Calculated properties

A (0001) film of NbCo3 (about 14 Å thick, with Cu for the outermost Co) was studied in HSEsol (remark: doubtful), where its electron work function equals 4.92 eV.

a (101)-oriented AuIrTi4 surface (space group P4/mmm, #123) (11.6 Å film) was studied in hybrid DFT (HSE06), where its electron work function equals 3.22 eV.

Within hybrid DFT (HSE06), a (100)-oriented Bi2Pd4Sr surface (space group P42/mnm, #136) (12.3 Å film) is found to have an electron work function of 3.40 eV.

Within SG4, a (100)-oriented slab of Pt7Rh3 (about 14 Å thick ({110} on the underlying cubic axes), with Au for the outermost Pt) is found to have an electron work function of 4.77 eV.

a (101)-oriented La2Sb surface (space group P4/nmm, #129) (8.2 Å film) was studied in hybrid DFT (HSE06), where its electron work function equals 2.28 eV.

a (100)-oriented Pt4La4Sr surface (space group I4/m, #87) (4.8 Å film) was studied in DFT-PBEsol, where its electron work function equals 3.07 eV.

a (100)-oriented Al5Zn2Sr surface (space group Immm, #71) (10.4 Å film) was studied in vdW-DF, where its electron work function equals 3.41 eV.

a (101)-oriented CuNi4Co surface (space group P4/mmm, #123) (9.6 Å film) was studied in hybrid DFT (HSE06) (remark: doubtful), where its electron work function equals 4.16 eV.

The (10-10) surface of Nb2CuAl3 (space group P63/mmc) (13.3 Å film) was studied in DFT (LDA), where its electron work function equals 4.38 eV.

Within optB88-vdW, a (10-10)-oriented ordered CaCu2Si0.5Ge0.5 surface (space group P-3m1, #164) (10.6 Å film) is found to have an electron work function of 3.66 eV.

Within hybrid DFT (HSE06), a (100)-oriented slab of V2Ta3C5 (about 9 Å thick ({211} on the underlying cubic axes)) is found to have an electron work function of 4.10 eV.

Within DFT (LDA), a sheet of Ti2VSn2S10 (space group C2/m) (2 layers) is found to have an electron work function of 6.08 eV.

Within DFT (LDA), a (110)-oriented Ti2Zr3Mg surface (space group P4/mmm, #123) (8.5 Å film) is found to have an electron work function of 3.24 eV.

Within mBEEF, the (110) surface of Ti4RuFe3 (space group P4/mmm) (10.4 Å film) is found to have an electron work function of 4.56 eV.

Within DFT-PBEsol, a (010)-oriented Pt5Ta surface (space group Cmmm, #65) (5.9 Å film) is found to have an electron work function of 5.04 eV.

a (100)-oriented RhIrBaSi2 surface (space group I-4m2, #119) (8.2 Å film) was studied in DFT (r2SCAN), where its electron work function equals 3.77 eV.